Computed values

When the surface reaction SiCl₃CH₃_ads → CH₃_ads + SiCl₃_ads on TaSi₂(10-12), Si termination is calculated with harmonic transition-state theory on RPBE//rev-vdW-DF2, the lg(k_rev/s⁻¹) at 300 °C, site-normalised, unit coverages is -3.9 and the log10 of the reactive sticking coefficient at 300 °C is -23.2.

When the gas-phase dissociative ionization e⁻ + 1,4-C6H4F2 → C6H3F2⁺ (SMILES Fc1[c]cc(F)cc1) + H + 2 e⁻ (parent molecule: 1,4-difluorobenzene) is calculated with r2SCAN-D4//ωB97X-D3(BJ), the minimum energy thermochemically required for the reaction at 0 K is 13.67 eV.

We ran transition-state theory on PBE0-D3(BJ) on the gas-phase reaction Sn(dmap)2 + H2O → Sn(OH)(dmap) + Hdmap (dmap: 1-dimethylamino-2-propoxo) (remark: not checked against measurements; the saddle lies below the separated products; the barrier from the reactants' complex may be much higher) and found that its log10(k_obs/s⁻¹) under pseudo-first-order conditions, 100 Pa co-reactant, 200 °C is -1.4, its log10(k_obs/s⁻¹) under pseudo-first-order conditions, 100 Pa co-reactant, 300 °C is -0.8 and its log10(k_obs/s⁻¹) under pseudo-first-order conditions, 100 Pa co-reactant, 400 °C is -0.3.

We ran DD-RSH-CAM on the point defect Sr_Mo in 2H-molybdenum(IV) sulfide and found that its dNN(Sr–S) at q = 0 is 2.63 Å, its Sr dopant offset from the lattice site at q = 0 is 0.33 Å, its dNN(Sr–S) at q = -1 is 2.67 Å, its Sr dopant offset from the lattice site at q = -1 is 0.02 Å, its dNN(Sr–S) at q = -2 is 2.66 Å and its Sr dopant offset from the lattice site at q = -2 is 0.02 Å.

When aqueous-phase silicon–nitrogen bond hydrolysis assisted by H₂SO₄ in silicon nitride modeled as the Si(NHSiH₃)₂(OH)-NHSiH₃ cluster (3 further explicit waters, etchant at 1 mol/L, its parts already together, associative path) is calculated with ωB97M-V/SMD//B3LYP-D4 (remark: this method missed its lab check; ωB97M-V's Si-N barriers are far below those from measured etch rates), the Gibbs free energy barrier at 25 °C (largest rise from the reactants or any preceding minimum) is 32.0 kJ/mol and the base-10 logarithm of the per-bond Eyring rate in s⁻¹ at 25 °C and a pre-associated etchant concentration of 1 mol L⁻¹ is 7.2.

We ran r2SCAN-D4//ωB97X-D3(BJ) on the gas-phase dissociative electron attachment e⁻ + MoO(Me-amd)2 → MoO(Me-amd) + Me-amd⁻ (Me-amd: N,N'-dimethylacetamidinato) (remark: not checked against measurements) and found that its minimum energy thermochemically required for the reaction at 0 K is 2.79 eV.

We ran r2SCAN+rVV10 on a single Ru adatom on Cu(111) with Al in a quarter of its top layer (remark: not checked against measurements; functionals disagree on its spin; the added element's arrangement is assumed) and found that its hopping diffusion barrier E_hop along the lowest-barrier direction is 0.109 eV.

We ran RPBE on the point defect Nᵢ in Zr₄Al₃ (P6/mmm, hexagonal) (remark: not checked against measurements) and found that its formation energy relative to the most stable N site in the extreme Zr-rich limit, where a native defect has zero formation energy is 0.00 eV, its formation energy relative to the most stable N site in the extreme Al-rich limit, where a native defect has zero formation energy is 0.00 eV and its formation energy above that of the most favorable N site, for chemical potentials at the middle of their allowed range is 0.00 eV.

When tetrakis(dimethylamido)hafnium adsorbed on a full inhibitor layer of trimethoxy(propyl)silane (bound by Si(nPr)(OMe)3 + H* → SiC5H13O2* + CH4O; 2.0 per nm²), less one molecule per cell, on amorphous TiO₂ surface with an OH density of 4.1 nm⁻² (1.46 nm² cell) is calculated with transition-state theory on rev-vdW-DF2//r2SCAN+rVV10 (remark: not checked against measurements; one patch of a glass that a learned potential made; with estimated vibrations), the Arrhenius parameter Ea of molecular desorption at 250 °C is 0.75 eV, the log10 of the first-order rate constant for molecular desorption in s⁻¹ at 150 °C is 10.1, the log10 of the first-order rate constant for molecular desorption in s⁻¹ at 250 °C is 11.8 and the log10 of the first-order rate constant for molecular desorption in s⁻¹ at 350 °C is 13.0.

We ran RPBE//rev-vdW-DF2 on the reaction Mo(NH3)Cl2* → MoCl2* + NH3* on Mo/N-terminated β-Mo2N(001) and found that its forward activation barrier from the adsorbed reactant is 0.84 eV.

When a vacancy of O in hexagonal La2O3 (P-3m1) (on the O site with 6 La neighbours at a mean 2.73 Å, net spin 0 μB at charge +2 and 1 μB at charge +1, in a metastable form at charge +2) is calculated with HISS (remark: the host also self-traps holes; such barriers missed their lab check, and real ones can be far lower), the Marcus barrier height for hole trapping at the defect with charge +1 is 1.72 eV.

We ran r2SCAN-D4//ωB97X-D3(BJ) on gaseous ScCl2 (name: scandium dichloride) (remark: not checked against measurements; not a one-electron transition, so may not be a spectrum's first strong band) and found that its EA_v is 1.42 eV.